{"formula": "initially bare Si(100), with buckled dimers (p(2×2)), after adsorbing 5.1 Cl per nm²", "case": "1.18 nm² cell", "xc": "HSE06//r2SCAN+rVV10", "remark": "r2SCAN+rVV10 missed its lab check on level shifts", "valence band maximum of the slab relative to vacuum [eV]": -6.25, "vacuum-aligned CBM energy of the slab [eV]": -4.86}
{"formula": "α-cristobalite SiO2(101) with 4.9 single silanols per nm²", "case": "etch step (*O)3SiBr + HCl(g) → (*O)3SiCl + HBr(g) (HCl replacing Br), 1.63 nm² cell", "xc": "r2SCAN+rVV10", "vacuum-referenced energy of the slab's highest occupied state after reaction and desorption of any volatile product [eV]": -8.22, "vacuum-referenced energy of the slab's lowest unoccupied state after reaction and desorption of any volatile product [eV]": -1.57, "outward surface dipole change per cell from before to after the step, with any gas-phase product removed [e Å]": 0.01}
{"formula": "amorphous Si3N4 with 4.3 F and 4.3 NH per nm²", "case": "etch step (*N)2SiF2 + HF(g) + HF(g) → (*N)SiF3 + *NH + HF(g) (HF breaking the Si-N back bond, with a second HF as the proton's relay; once the site has reacted with 1 HF), at the Si that starts bonded to F at 1.58, F at 1.58, N at 1.72 and N at 1.74 Å, whose 1.72 Å bond breaks, 1.16 nm² cell", "xc": "r2SCAN+rVV10", "remark": "its edge-sharing tetrahedra may be unusually reactive; one patch of a glass that a learned potential made; one site of one small amorphous model; the surface is metastable, as it has a lower form", "vacuum-referenced energy of the slab's highest occupied state after reaction and desorption of any volatile product [eV]": -6.06, "vacuum-referenced energy of the slab's lowest unoccupied state after reaction and desorption of any volatile product [eV]": -1.87, "outward surface dipole change per cell from before to after the step, with any gas-phase product removed [e Å]": 0.14}